Task: estimate the DFT-LDA result for tetragonal Ni1 Pt1 Si2 [P4mm] (remark: doubtful: it includes the strain energy of another functional's geometry).
Answer: formation enthalpy -0.6 eV atom⁻¹

Task: estimate the GGA-PBEsol result for orthorhombic Ge2 Pd1 Pt1 [Pmc21].
Answer: formation enthalpy -0.5 eV atom⁻¹

Q: What does vdW-DF2 give for a 2D form of monoclinic Pt1 S8 Sn2 V1 [P2] (1 layer) (remark: doubtful: it includes the strain energy of another functional's geometry)?
A: The formation enthalpy is -0.4 eV atom⁻¹.

Q: What does DFT-LDA give for cubic Ag4 Br1 Cl3 [Pm-3m]?
A: The formation enthalpy is -0.5 eV atom⁻¹.

Q: What does PET-OMat-S+D3(BJ) (machine-learned potential) give for cubic Ga3 In1 Sb4 [P-43m]?
A: The formation enthalpy is -0.1 eV atom⁻¹.

Task: estimate the GGA-PBE result for monoclinic Bi2 Br3 I3 [Cm] (remark: doubtful: it includes the strain energy of another functional's geometry).
Answer: formation enthalpy -0.8 eV atom⁻¹

In experiments on Y2O3 (Ia-3), the formation enthalpy is -1900 kJ/mol (298 K).
Q: What does GGA-PBE give for hexagonal yttrium(III) oxide [P-3m1]?
A: The formation enthalpy is -3.5 eV atom⁻¹.

As measured, MgGeO3 (phase not stated) has a formation enthalpy of -1208.3 kJ/mol (298 K).
Q: What does MACE-MPA-0+D3(BJ) (machine-learned potential) give for monoclinic magnesium metagermanate [C2/m]?
A: The formation enthalpy is -2.3 eV atom⁻¹.

Task: estimate the GGA-PBE result for tetragonal Hf3 S4 Si4 Zr1 [I4mm].
Answer: formation enthalpy -1.2 eV atom⁻¹

Q: What does GGA-PBEsol give for zinc blende SnGe?
A: The formation enthalpy is 0.0 eV atom⁻¹.

Q: What does vdW-DF-C09 give for LiCdO2 [R-3m] (remark: doubtful: it includes the strain energy of another functional's geometry)?
A: The formation enthalpy is -1.3 eV atom⁻¹.

Q: What does PW91 give for orthorhombic Ge1 Si1 Ta1 Ti1 [Pmmn] (remark: doubtful: it includes the strain energy of another functional's geometry)?
A: The formation enthalpy is -0.3 eV atom⁻¹.

Task: estimate the GGA-PBEsol result for orthorhombic Mg1 O1 S4 Zn4 [Imm2].
Answer: formation enthalpy -1.1 eV atom⁻¹

Q: What does PET-OMat-S (machine-learned potential) give for orthorhombic C1 N1 Nb1 Ta1 [Pmm2]?
A: The formation enthalpy is -0.8 eV atom⁻¹.

Measurements on SiO2 (alpha quartz, P3121) find a formation enthalpy of -910.94 kJ/mol.
Task: estimate the SevenNet-0 (machine-learned potential) result for tetragonal silicon(IV) oxide [I-4].
Answer: formation enthalpy -2.8 eV atom⁻¹

Q: What does PET-OMat-S (machine-learned potential) give for trigonal Al2 C2 Ti1 W3 [P3m1]?
A: The formation enthalpy is -0.3 eV atom⁻¹.